First-principles data

Compound	System	Method	Remark	Result
a-SiOCN containing 11 at.% H (Si40O40N18C10H14 cell)	reaction Si-N + CH3OH → Si-OCH3 + H-N of one molecule with one Si-N bond, at one 1.78 Å bond picked as typical, with the attacked Si bonded to 1 O, 2 N and 1 C, and the leaving N to 3 Si at angles of 109° and 126° to the bond, at the transition state	r2SCAN+rVV10	the glass is a bond-switching model; the attacked bond doesn't fully break; a higher saddle may lie on the way	q_Bader(attacked Si) 3.07 e; net atomic charge of the leaving N from Bader analysis -2.14 e; q_Bader(O of the molecule) -1.32 e; Bader effective charge of the H atom that undergoes transfer 0.55 e
hydrogenated amorphous silicon carbide (a-SiC:H, 42 at.% H, Si40C44H60 cell)	reaction Si-C + H2S → Si-SH + H-C of one molecule with one Si-C bond, at one 1.9 Å bond picked for a low transition state, with the attacked Si bonded to 4 C, and the leaving C to 4 Si at angles of 86°, 121° and 122° to the bond, before the molecule comes	r2SCAN+rVV10	the glass is a bond-switching model	q_Bader(attacked Si) 2.72 e; net atomic charge of the leaving C from Bader analysis -2.68 e